{"compound": "V₃ScO₉", "space_group": "C2/c", "method": "DFT-r2SCAN", "Raman shift of the strongest line [cm-1]": 1011, "area fraction of the most intense Raman line in per cent": 26, "Raman scattering efficiency of the most intense mode [×10⁻⁹ per cm per sr]": 410, "differential Raman cross section per unit volume summed over all lines [×10⁻⁹ per cm per sr]": 1600, "average electronic permittivity ε_el": 3.72}
{"compound": "Al₈ZrC₇", "space_group": "R3̄m", "system": "at T = 600 K", "method": "DFT-r2SCAN", "κ_ph ∥ a [W/mK]": 10, "LTC along the b-axis [W/mK]": 10, "lattice part of the thermal conductivity along c [W/mK]": 4.3}